Pb2ZnSTe2 [P-3m1] was studied in DFT-PBEsol, where its formation energy equals -0.3 eV/atom.